Calculated properties

Task: estimate the r2SCAN result for Zn4SSePo2 [I-42m].
Answer: hole mass (harmonic mean over directions) 0.136 m_e